First-principles data

PdSb₂O₆ (P4₂/mnm)
functional: r2SCAN
average QTAIM atomic volume of Pd: 13.7 Å3
average QTAIM atomic volume of Sb: 9.2 Å3
average QTAIM atomic volume of O: 12.6 Å3

Cs₂YbFe(CN)₆ (Fm3̄m)
functional: r²SCAN shifted to the HSE06 gap + SOC
linear absorption coefficient (direct transitions, 589 nm): 0.00 per μm
maximum theoretical PV efficiency for a 0.5-micrometer-thick absorber (direct absorption only): 18.5 %

Na₃AgS₂ (Ibam)
functional: r2SCAN
modulus of elasticity in shear: 14.9 GPa
Young's modulus (Y): 38.8 GPa
Poisson ratio (ν): 0.30
calculated density: 2.89 g/cm³
bulk modulus B: 31.8 GPa
universal anisotropy index (5G_V/G_R + K_V/K_R − 6): 0.30

Sr2BiNiO6 (P21/c)
functional: r²SCAN+U
net magnetization: 0.090 T
spin polarisation at the Fermi level: 100 %

ZrWFe₄ (F4̄3m)
functional: r2SCAN
on-site magnetic moment m_Zr: -0.27 Bohr magnetons
on-site magnetic moment m_W: 0.08 Bohr magnetons
on-site magnetic moment m_Fe: 2.54 Bohr magnetons

CoAu₄Zn₅ (P4/mmm)
functional: r2SCAN
average QTAIM charge of Co: 0.01 e
average QTAIM charge of Au: -0.64 e
average QTAIM charge of Zn: 0.51 e

hafnium zirconate (I4₁md)
functional: r2SCAN
m_h* (ab plane): 3.1 mₑ
hole effective mass along the c axis: 1.2 mₑ

Sn₂I₃Br (P3̄m1)
functional: r²SCAN+rVV10
formation energy per atom: -0.6 eV per atom

ScZrZnAl (P4mm)
functional: r2SCAN
magnetic moment: 0.0 Bohr magnetons per atom

C₁₂H₁₄O₃ (P1̄)
functional: r²SCAN+rVV10
distance to the convex hull: 288 meV per atom
cohesive energy: 4.74 eV per atom
calculated density: 1.36 g/cm³

LaNiPO (P4/nmm)
functional: r2SCAN
optical absorption per unit volume of a small spherical particle in water between 400 and 700 nm: 16 μm²/μm³
optical absorption per unit volume of a small spherical particle in water between 700 and 1350 nm: 11 μm²/μm³

SrPtBi (Pnma)
functional: r²SCAN+rVV10
absolute value of the nuclear quadrupole coupling constant of bismuth: 207 MHz
position of the highest-frequency peak in the bismuth NQR spectrum: 34.3 MHz

TaV₂Mn₃ (P4/mmm)
functional: r2SCAN
Ta 5d electron count per atom (filled states): 4.2
occupied Ta 5d band center relative to the Fermi level: -2.20 eV
V 3d electron count per atom (filled states): 3.9
occupied V 3d band center relative to the Fermi level: -1.94 eV
Mn 3d electron count per atom (filled states): 5.8
occupied Mn 3d band center relative to the Fermi level: -2.44 eV

La₆InBi (P4/mmm)
functional: r2SCAN
average QTAIM charge of La: 0.58 e
average QTAIM charge of In: -1.78 e
average QTAIM charge of Bi: -1.68 e

Tl₂InPuCl₈ (P2/m)
functional: r²SCAN+rVV10 shifted to the HSE06 gap
optical absorption edge at 1 μm⁻¹ (direct transitions only): 4.61 eV
calculated absorption onset relative to the band gap: 1.50 eV
optical absorption edge at 10 μm⁻¹ (direct transitions only): 5.68 eV
linear absorption coefficient (direct transitions, 589 nm): 0.00 per μm
maximum theoretical PV efficiency for a 0.5-micrometer-thick absorber (direct absorption only): 0.1 %

Mg2Ir2Ga (P4/mbm)
functional: r2SCAN
density of states at the Fermi level: 0.16 per eV per atom

Y3In5 (Cmmm)
functional: r2SCAN
Y 4d electron count per atom (filled states): 2.2
occupied Y 4d band center relative to the Fermi level: -1.97 eV
In 5s electron count per atom (filled states): 1.1
occupied In 5s band center relative to the Fermi level: -5.55 eV
In 5p electron count per atom (filled states): 2.1
occupied In 5p band center relative to the Fermi level: -2.58 eV

La₂FeSi₃ (Fmmm)
functional: r2SCAN
Si 3p electron count per atom (filled states): 3.0
occupied Si 3p band center relative to the Fermi level: -2.86 eV

Ti₃VN₄ (Cmmm)
functional: r2SCAN
modulus of elasticity in shear: 201 GPa
Young's modulus (Y): 488 GPa
Poisson ratio (ν): 0.21
calculated density: 5.54 g/cm³
bulk modulus B: 283 GPa
universal anisotropy index (5G_V/G_R + K_V/K_R − 6): 0.09

FeNb₄S₈ (P6₃/mmc)
functional: r2SCAN
remark: metallic, and in good metals electrons carry most of the heat
Pugh ratio (K/G): 1.41
v_l: 5.72 km/s
transverse elastic wave velocity v_t: 3.46 km/s
v_m: 3.82 km/s
characteristic Debye temperature Θ: 433 K
κ_L,min: 1.0 W/(m K)

Ba₂RhCuGa₆ (R3̄m)
functional: r2SCAN
absolute value of the nuclear quadrupole coupling constant of gallium: 34.8 MHz
position of the highest-frequency peak in the gallium NQR spectrum: 17.7 MHz

Fr4Rb3F8 (C2/m)
functional: r2SCAN
resistivity–mean free path product along the worst axis: 473 ×10⁻¹⁶ Ω m²
spin polarisation of the current: -89 %

PbCuScSeS₂ (Cmcm)
functional: r2SCAN
hole effective mass along a: 0.34 mₑ
hole effective mass along the c axis: 1.2 mₑ
m_h* along b: 4.1 mₑ

Pd₃InSb₂ (Cmcm)
functional: r2SCAN
indium electric field gradient (V_zz): -6.02 ×10²¹ V/m²
asymmetry parameter η of the In EFG tensor: 0.21
absolute value of the nuclear quadrupole coupling constant of indium: 112 MHz
position of the highest-frequency peak in the indium NQR spectrum: 18.7 MHz
antimony electric field gradient (V_zz): 2.24 ×10²¹ V/m²
asymmetry parameter η of the Sb EFG tensor: 0.73